Simulation summary

amorphous InGaZnO4 of low density (4.75 g/cm³), 10 O atoms (those within 4 Å of the defect) at an O vacancy holding one H (charge -1; as H on metal; the missing O was bonded to 2 In and 1 Zn; nearest metals Zn at 1.8 Å, In at 2.3 Å, In at 2.3 Å, Ga at 3.2 Å and Ga at 3.7 Å)
functional: r²SCAN
remark: not checked against measurements; a learned potential made the glass; metals trap two of the electrons, and in HSE06 such forms are almost never as stable as charge +1; without the cell's charged background, about 0.2 eV higher per unit of positive charge
mean initial-state O 1s core-level shift (CLS) in binding energy vs. the same atoms without the defect: -0.12 eV